Formula	System	Functional	N-Sc distance at the transition state (a bond that the reaction forms) [Å]	Si-F distance at the transition state (a bond that the reaction forms) [Å]	Si-N distance at the transition state (a bond that the reaction breaks) [Å]	Lower bound on the transition state's imaginary frequency [cm-1]
ScF3(100) at its fivefold site	ligand transfer F* + Si(CH3)3(NMe2) → NMe2* + SiF(CH3)3, which hands NMe2 to a top Sc atom (originally bonded to 5 F), 1.62 nm² cell	r²SCAN+rVV10	2.10	1.83	2.74	131